Simulation summary

Crystal; Method; Remark; Result
the (401)[010] symmetric tilt grain boundary in rutile SnO2; r2SCAN; "not checked against measurements; a lower structure may exist"; "grain boundary energy 1.421 J/m²; GB excess volume per unit area 0.21 Å"
the asymmetric 96° grain boundary (1 -13 4)/(-1 5 5) in C49 ZrSi2; PBEsol; not checked against measurements; grain boundary energy 1.01 J/m²